formula, system, functional, remark, result
"Mo(110)-(2×1)-O (0.5 ML, threefold hollow sites)", "reaction BuSH → SBu* + H* (by S-H scission, with the H going to the surface's O; BuSH = butanethiol), 1.12 nm² supercell", rev-vdW-DF2//r²SCAN+rVV10, r2SCAN+rVV10 missed its lab check on barriers, surface reaction barrier starting from the adsorbed state 0.28 eV; TS energy relative to separated reactants -1.01 eV
amorphous HfO2 with 6.7×10¹⁴ OH/cm², "reaction O-H* + HfCp(OMe)3 → O-Hf(C5H5)(OMe)2* + MeOH (HfCp(OMe)3 = (cyclopentadienyl)trimethoxohafnium), 1.19 nm² supercell", HSE06-D3(BJ)//r²SCAN+rVV10, r2SCAN+rVV10 missed its lab check on barriers; one patch of a glass that a learned potential made, surface reaction barrier starting from the adsorbed state 0.85 eV; TS energy relative to separated reactants -1.93 eV
H-terminated Si(110) except at the reaction site, "reaction AsH3(g) → AsH2* + H* (dissociative adsorption) at two bonded surface atoms (bare Ge and bare Ge), 1.25 nm² surface cell", HSE06-D3(BJ)//r²SCAN+rVV10, r2SCAN+rVV10 missed its lab check on barriers, barrier height referenced to the adsorbed state 0.70 eV; transition state energy with respect to the isolated reactants -0.15 eV; reverse reaction barrier 1.88 eV
dimerized Si(100)-(2×1) surface saturated with one H atom per dimer atom, "reaction MoOF4 → MoOF4* (in which the surface's Si-H bond parts), 1.18 nm² supercell", r²SCAN+rVV10, this method missed its lab check on barriers; a higher saddle may lie on the way; a spin crossing wasn't calculated; an electron probably moves on adsorption; its electronic state is in doubt; the path was followed in a higher electronic state, surface reaction barrier starting from the adsorbed state 1.30 eV
α-cristobalite SiO2(101) with a single-silanol surface concentration of 4.9 × 10¹⁴ cm⁻², "reaction O-H* + SiMe3(NHSiMe3) → O-SiMe2(NHSiMe3)* + CH4 (first ligand exchange), 1.63 nm² supercell", r²SCAN+rVV10, this method missed its lab check on barriers, "E_act (adsorbed reactants → TS) 1.82 eV; ETS relative to the separated reactants 0.87 eV; transition-state energy relative to the adsorbed products 3.21 eV; overall barrier height including desorption, max(Ej − Ei) over all states i and later states j 1.82 eV"
"hydroxylated tetragonal SrTiO3(001), SrO-ended, with 3.3 OH that bridge two Sr and 3.3 lattice OH per nm²", "etch step *Sr + *OH + HF(g) + NH3(g) → *Sr-F + H2O(g) + NH3(g) (HF turning OH into H2O, with NH3 as the proton's relay, with its F going to Sr), 1.21 nm² surface cell", r²SCAN+rVV10, "not checked against measurements; a barrierless path may exist; a higher saddle may lie on the way; the saddle covers only a later part of the step; the saddle may be that of another motion; the surface is metastable, as it has a lower form", "activation barrier from the start of the path 0.03 eV; TS energy relative to separated reactants -1.64 eV; highest overall barrier between any state and a later state, with the desorption step counted 1.33 eV"
"beta-Si3N4 (0001) surface, 6.0 NH2/nm² + 6.0 NH/nm²", "reaction N-BCl2* + NH3 → N-BCl(NH2)* + HCl (co-reactant's ligand exchange; following N-H* + BCl3 → N-BCl2* + HCl; the grafted B is bonded to one NH of the surface), 1.50 nm² surface cell", r²SCAN+rVV10, this method missed its lab check on barriers, "barrier height referenced to the adsorbed state 0.36 eV; transition state energy with respect to the isolated reactants -0.56 eV; barrier for the back reaction of the adsorbed products 0.68 eV; energetic span δE, max(Ej − Ei) with state j after state i, desorption included 1.18 eV"
bare Pt(111) slab, "reaction HfCp2Cl2 → C10H9Cl2Hf* + H* (by C-H scission; HfCp2Cl2 = dichlorobis(cyclopentadienyl)hafnium), 1.07 nm² supercell", rev-vdW-DF2//r²SCAN+rVV10, "r2SCAN+rVV10 missed its lab check on barriers; a lower path may exist; a lower, reacted state exists; its electronic state is in doubt", surface reaction barrier starting from the adsorbed state 0.48 eV
amorphous Al2O3 with 7.2×10¹⁴ OH/cm², "reaction O-H* + Ru(chd)(CO)3 → O-Ru(CO)3(chd·H)* (Ru(chd)(CO)3 = tricarbonyl(1,3-cyclohexadiene)ruthenium), 1.11 nm² supercell", r²SCAN+rVV10, this method missed its lab check on barriers; a lower path may exist; one patch of a glass that a learned potential made; the slab has a lower form, surface reaction barrier starting from the adsorbed state 1.99 eV; TS energy relative to separated reactants 1.05 eV
Si4O5N2 glass, "reaction Si-N + H2O → Si-OH + H-N of one molecule with one Si-N bond, bond with the minimum transition-state energy among those sampled", r²SCAN on r²SCAN+rVV10 geometries, "barely checked against measurements; a learned potential made the glass; probably about 0.2 eV too low, to judge by coupled cluster on molecules; the attacked bond doesn't fully break", Ea (from the molecule's lowest state next to the bond) 0.60 eV
fluorinated anatase TiO2(101) at an F density of 10.3 per nm², "ligand transfer F* + SiCl4 → Cl* + SiFCl3, which hands Cl to a top Ti atom (originally bonded to 4 O and 2 F), 1.16 nm² surface cell", ωB97M-V//r²SCAN+rVV10, r2SCAN+rVV10 missed its lab check on barriers, "E(TS) − E(adsorbed state) 1.48 eV; TS energy relative to separated reactants 1.11 eV; ETS − E_products(ads) 1.76 eV; highest overall barrier between any state and a later state, with the desorption step counted 1.48 eV"
bare W(110) slab, "reaction SiPh(OMe)3 → SiPh(OMe)2* + OMe* (SiPh(OMe)3 = trimethoxy(phenyl)silane), 1.13 nm² supercell", optB88-vdW//r²SCAN+rVV10, r2SCAN+rVV10 missed its lab check on barriers; crowded by its periodic images, surface reaction barrier starting from the adsorbed state 0.65 eV; TS energy relative to separated reactants -3.11 eV